1. Ti4WCu3 (P4/mmm): DFT (PBEsol) C33 180.4 GPa, C44 68.23 GPa, largest atomic spin magnetic moment 0.597 μ_B, Hill-averaged Poisson ratio 0.347, speed of sound (longitudinal, polycrystalline) 5.215 km/s, polycrystalline transverse sound velocity 2.523 km/s
2. KZn₄P₂As (#123): PBEsol+SOC C33 56.13 GPa, C44 8.22 GPa, Hill-averaged Poisson ratio 0.305, speed of sound (longitudinal, polycrystalline) 3.759 km/s, polycrystalline transverse sound velocity 1.992 km/s, Debye temperature from elastic constants 243.6 K
3. Hf₃S₄Te₂ (#156): HSE06+D3(BJ) C33 56.24 GPa, C44 16.63 GPa, Hill-averaged Poisson ratio 0.209
4. NaHgSbTe₄ (#82): HSE12s C33 14.75 GPa, C44 4.17 GPa, Hill-averaged Poisson ratio 0.359, speed of sound (longitudinal, polycrystalline) 1.823 km/s, polycrystalline transverse sound velocity 0.855 km/s, Debye temperature from elastic constants 82.99 K
5. Rb₂NaP (#194): DFT (PBEsol) C33 19.83 GPa, C44 10.40 GPa, Hill-averaged Poisson ratio 0.248, speed of sound (longitudinal, polycrystalline) 3.198 km/s, polycrystalline transverse sound velocity 1.851 km/s, Debye temperature from elastic constants 190.8 K
6. Ta₂Mo₅ (#139): DFT (PBEsol) C33 429.6 GPa, C44 92.01 GPa, Hill-averaged Poisson ratio 0.320, speed of sound (longitudinal, polycrystalline) 5.660 km/s, polycrystalline transverse sound velocity 2.914 km/s, Debye temperature from elastic constants 386.1 K
7. La₂AgIn₃ (#156): DFT (PBEsol) C33 75.34 GPa, C44 47.54 GPa, Drude plasma energy ħω_p averaged over directions 1.521 eV, free-carrier plasma energy in the ab plane 1.739 eV, bulk resistivity × MFP, directional mean 92.21 10⁻¹⁶ Ω m², (ρλ)_ab 72.77 10⁻¹⁶ Ω m²
8. Cs₂Cd₂F₄BrCl (#107): DFT (PBEsol) C33 39.52 GPa, C44 5.55 GPa, Hill-averaged Poisson ratio 0.379, speed of sound (longitudinal, polycrystalline) 3.158 km/s, polycrystalline transverse sound velocity 1.395 km/s, Debye temperature from elastic constants 159.5 K
9. LuCoSi (#129): hybrid DFT (HSE06) C33 142.8 GPa, C44 81.97 GPa, Hill-averaged Poisson ratio 0.209, speed of sound (longitudinal, polycrystalline) 5.032 km/s, polycrystalline transverse sound velocity 3.051 km/s, Debye temperature from elastic constants 395.1 K
10. AuPbAs (P3m1): DFT (PBEsol) C33 70.62 GPa, C44 20.56 GPa, Hill-averaged Poisson ratio 0.370, speed of sound (longitudinal, polycrystalline) 2.901 km/s, polycrystalline transverse sound velocity 1.319 km/s, Debye temperature from elastic constants 154.4 K
11. MgHfF₆ (#148): revPBE0+SOC C33 101.4 GPa, C44 57.51 GPa, Hill-averaged Poisson ratio 0.278, speed of sound (longitudinal, polycrystalline) 5.445 km/s, polycrystalline transverse sound velocity 3.018 km/s, Debye temperature from elastic constants 395.5 K
12. Ta₄SnC₂P (#187): hybrid DFT (HSE06) C33 353.2 GPa, C44 134.9 GPa, Hill-averaged Poisson ratio 0.274, speed of sound (longitudinal, polycrystalline) 5.380 km/s, polycrystalline transverse sound velocity 3.000 km/s, Debye temperature from elastic constants 408.0 K
13. CsAgC₂ (#123): DFT (PBEsol) C33 255.2 GPa, C44 1.17 GPa, Hill-averaged Poisson ratio 0.302
14. VMo5Ge2 (P-4m2): DFT (PBEsol) C33 459.1 GPa, C44 115.7 GPa, Hill-averaged Poisson ratio 0.278, speed of sound (longitudinal, polycrystalline) 6.603 km/s, polycrystalline transverse sound velocity 3.659 km/s, Debye temperature from elastic constants 498.0 K
15. Y₃Ru₂Pt (#123): DFT (PBEsol) C33 208.2 GPa, C44 43.30 GPa, Drude plasma energy ħω_p averaged over directions 4.578 eV, c-axis unscreened plasma energy 5.289 eV, bulk resistivity × MFP, directional mean 16.28 10⁻¹⁶ Ω m², (ρλ)_ab 18.52 10⁻¹⁶ Ω m²
16. MgHg₂S₃ (#156): CAM-B3LYP C33 101.6 GPa, C44 18.64 GPa, Hill-averaged Poisson ratio 0.345, speed of sound (longitudinal, polycrystalline) 3.936 km/s, polycrystalline transverse sound velocity 1.913 km/s, Debye temperature from elastic constants 218.8 K
17. HfCu₄Al₃ (#123): DFT (PBEsol) C33 190.2 GPa, C44 77.11 GPa, Hill-averaged Poisson ratio 0.299, speed of sound (longitudinal, polycrystalline) 5.331 km/s, polycrystalline transverse sound velocity 2.853 km/s, Debye temperature from elastic constants 395.8 K
18. Nb4C2SiSn (P-6m2): DFT (PBEsol) C33 298.6 GPa, C44 139.9 GPa, Hill-averaged Poisson ratio 0.285, speed of sound (longitudinal, polycrystalline) 6.507 km/s, polycrystalline transverse sound velocity 3.569 km/s, Debye temperature from elastic constants 484.9 K
19. Ti₂AgNiAl₂ (#187): DFT (PBEsol) C33 174.6 GPa, C44 45.23 GPa, Drude plasma energy ħω_p averaged over directions 4.143 eV, free-carrier plasma energy in the ab plane 2.277 eV, c-axis unscreened plasma energy 6.413 eV, bulk resistivity × MFP, directional mean 9.964 10⁻¹⁶ Ω m²
20. ScInAl₂N₄ (#82): DFT (PBEsol) C33 202.6 GPa, C44 110.1 GPa, Hill-averaged Poisson ratio 0.316, speed of sound (longitudinal, polycrystalline) 7.652 km/s, polycrystalline transverse sound velocity 3.967 km/s, Debye temperature from elastic constants 570.3 K
21. BaSr₂ZnSi₂O₈ (#164): DFT (PBEsol) C33 260.5 GPa, C44 45.33 GPa, Hill-averaged Poisson ratio 0.292, speed of sound (longitudinal, polycrystalline) 5.962 km/s, polycrystalline transverse sound velocity 3.231 km/s, Debye temperature from elastic constants 456.3 K
22. LaRu2In2B (P4/mmm): DFT (PBEsol) C33 215.7 GPa, C44 72.54 GPa, Drude plasma energy ħω_p averaged over directions 2.629 eV, free-carrier plasma energy in the ab plane 2.388 eV, c-axis unscreened plasma energy 3.056 eV, bulk resistivity × MFP, directional mean 29.68 10⁻¹⁶ Ω m²
23. HfTaIn₄ (#123): DFT (PBEsol) C33 207.1 GPa, C44 29.84 GPa, Hill-averaged Poisson ratio 0.333
24. Ti₄AuC₂Sb (#187): DFT (PBEsol) C33 286.5 GPa, C44 56.23 GPa, Hill-averaged Poisson ratio 0.325, speed of sound (longitudinal, polycrystalline) 5.602 km/s, polycrystalline transverse sound velocity 2.854 km/s, Debye temperature from elastic constants 394.9 K
25. KBa2AgBr6 (R3): DFT (PBEsol) C33 19.09 GPa, C44 5.47 GPa, Hill-averaged Poisson ratio 0.397, speed of sound (longitudinal, polycrystalline) 2.469 km/s, polycrystalline transverse sound velocity 1.022 km/s, Debye temperature from elastic constants 103.6 K
26. W₃Fe (#166): DFT (PBEsol) C33 485.4 GPa, C44 106.1 GPa, largest atomic spin magnetic moment 1.898 μ_B, Hill-averaged Poisson ratio 0.317, speed of sound (longitudinal, polycrystalline) 5.077 km/s, polycrystalline transverse sound velocity 2.626 km/s
27. HfZrGa (#194): DFT (PBEsol) C33 207.9 GPa, C44 65.50 GPa, Drude plasma energy ħω_p averaged over directions 4.287 eV, free-carrier plasma energy in the ab plane 3.468 eV, c-axis unscreened plasma energy 5.574 eV, bulk resistivity × MFP, directional mean 10.32 10⁻¹⁶ Ω m²
28. NbMo₃Se₈ (#187): rVV10 C33 56.15 GPa, C44 11.80 GPa, Hill-averaged Poisson ratio 0.261
29. Rh₄Ga₃Ge (#123): DFT (r2SCAN) C33 240.8 GPa, C44 58.43 GPa, Hill-averaged Poisson ratio 0.374, speed of sound (longitudinal, polycrystalline) 5.161 km/s, polycrystalline transverse sound velocity 2.312 km/s, Debye temperature from elastic constants 324.4 K
30. Ca₄N₂HI (#166): PBE0+SOC C33 82.52 GPa, C44 28.18 GPa, Hill-averaged Poisson ratio 0.219, speed of sound (longitudinal, polycrystalline) 5.525 km/s, polycrystalline transverse sound velocity 3.315 km/s, Debye temperature from elastic constants 406.5 K
31. ordered HfIn₀.₅Ga₀.₅ (#123): hybrid DFT (HSE06) C33 183.7 GPa, C44 79.80 GPa, Hill-averaged Poisson ratio 0.263, speed of sound (longitudinal, polycrystalline) 4.123 km/s, polycrystalline transverse sound velocity 2.337 km/s, Debye temperature from elastic constants 285.6 K
32. YPdAl5 (P4/mmm): DFT (PBEsol) C33 195.5 GPa, C44 58.23 GPa, Hill-averaged Poisson ratio 0.229, speed of sound (longitudinal, polycrystalline) 6.437 km/s, polycrystalline transverse sound velocity 3.817 km/s, Debye temperature from elastic constants 480.5 K